{"formula": "HgS", "sg": "P63mc, No. 186", "case": "As substituting for S (As_S) (site 1 of 3), 1 in every 18 substituted", "xc": "PBE0", "remark": "doubtful: a missing or small moment may come from starting with too little spin, or none", "calculated energy gap between occupied and unoccupied states [eV]": 0.000, "total magnetization of the cell [Bohr magnetons]": 0.000, "largest local spin magnetic moment μ_spin [Bohr magnetons]": 0.000}
{"formula": "Na2LiSbO4", "sg": "P-6m2, No. 187", "case": "In substituting for Li (In_Li), (0001) biaxial strain ε_∥ = -1% (ordered-cell indexing), 1 of 4 sublattice sites", "xc": "PBE+D3", "calculated energy gap between occupied and unoccupied states [eV]": 0.083}
{"formula": "CuAu-ordered GaInSb2", "case": "Sn substituting for Ga (Sn_Ga), doped with 25% tin", "xc": "PBE", "calculated energy gap between occupied and unoccupied states [eV]": 0.000}
{"formula": "ZrTi3O8", "sg": "Cmmm, No. 65", "case": "Pd substituting for Ti (Pd_Ti) (site 1 of 2), 1 in every 6 substituted", "xc": "PBE", "calculated energy gap between occupied and unoccupied states [eV]": 0.726}
{"formula": "InBNP", "sg": "P3m1, No. 156", "xc": "r²SCAN", "calculated energy gap between occupied and unoccupied states [eV]": 0.094}
{"formula": "HfPtSSe3", "sg": "Pm, No. 6", "case": "neutral antisite S on the Pt sublattice (S_Pt), supercell of 24 atoms", "xc": "PBE+D3(BJ)", "calculated energy gap between occupied and unoccupied states [eV]": 0.179}
{"formula": "WMoTe4", "sg": "P-6m2", "case": "neutral F interstitial, 24-atom cell", "xc": "LDA", "calculated energy gap between occupied and unoccupied states [eV]": 0.000}
{"formula": "MgCd3Zn4O8", "sg": "Cm, No. 8", "case": "neutral interstitial Cd (Cd_i), supercell of 32 atoms", "xc": "PBE+D3", "calculated energy gap between occupied and unoccupied states [eV]": 0.144}